Calculations on VAu5 (P2/m) with MACE-MPA-0 (machine-learned potential) yield a volume per atom of 18 Å³/atom.
With PBEsol, we obtain for Ge substituting for Al in Au2Zn2Al (P2/c) (1 in 6) a substitutional energy of 0.9 eV.